First-principles data

[rigid-ion Morse (force field)] GeO₈Si₃ [Immm]: volume = 9 Å³ per atom
[GGA-PBE] Ag₂CuMn₃ [P3m1] (remark: doubtful): volume = 15 Å³ per atom